Ta5Ag [C2/m] was studied in r²SCAN, where its average nearest-neighbor distance at the 14-coordinate Ag site equals 3.060 Å.